Calculated properties

1. low-density amorphous structure of InGaZnO$_4$ at 4.75 grams per cubic centimetre, H atom (of a hydroxyl; nearest O at 0.979 and 1.98 Å; its O has In at 2.12 Å (which has 5 O), In at 2.40 Å (5 O)) at interstitial H (charge +1; as a hydroxyl; nearest metals In at 2.6 Å, In at 2.6 Å, In at 3.0 Å, Ga at 3.0 Å and Zn at 3.3 Å): r2SCAN meta-GGA (remark: such values missed their lab check, which had only other elements; a learned potential made the glass) ²H C_Q 0.255 MHz, asymmetry parameter of the nuclear quadrupole interaction 0.05
2. amorphous In-Ga oxide (In:Ga = 3:1), H atom (neighbours In at 1.83 Å (which has 4 O), In at 1.97 Å (4 O); nearest O at 2.40 and 2.46 Å) at interstitial H (charge -1; as H on metal; nearest metals In at 1.8 Å, In at 2.0 Å, Ga at 2.4 Å, In at 2.9 Å and In at 3.5 Å): r2SCAN meta-GGA (remark: such values missed their lab check, which had only other elements; a learned potential made the glass; usually not the lowest form at this charge; includes a lasting rearrangement of the glass; the sign means little, as η is near 1) ²H C_Q 0.040 MHz, asymmetry parameter of the nuclear quadrupole interaction 0.90
3. non-crystalline In–Ga–Zn oxide with [In]:[Ga]:[Zn] = 4:1:1, H atom (neighbours Ga at 1.62 Å (which has 4 O), In at 2.17 Å (5 O); nearest O at 2.40 and 2.44 Å) at an O vacancy holding two H (charge 0; as two H on metals; the missing O was bonded to 3 In and 1 Ga; nearest metals In at 2.2 Å, In at 2.2 Å, In at 2.2 Å, Ga at 2.3 Å and In at 3.1 Å): LAK on r2SCAN geometries (remark: such values missed their lab check, which had only other elements; a learned potential made the glass) ²H C_Q 0.081 MHz, asymmetry parameter of the nuclear quadrupole interaction 0.04
4. non-crystalline In–Ga–Zn oxide with [In]:[Ga]:[Zn] = 2:1:1, H atom (of a hydroxyl; nearest O at 1.012 and 1.56 Å; its O has Ga at 1.89 Å (which has 4 O), Zn at 2.17 Å (5 O), In at 2.19 Å (5 O)) at interstitial H (charge +1; as a hydroxyl; nearest metals Ga at 2.5 Å, In at 2.6 Å, In at 2.6 Å, Zn at 2.8 Å and In at 2.9 Å): r2SCAN meta-GGA (remark: such values missed their lab check, which had only other elements; a learned potential made the glass) ²H C_Q 0.161 MHz, asymmetry parameter of the nuclear quadrupole interaction 0.05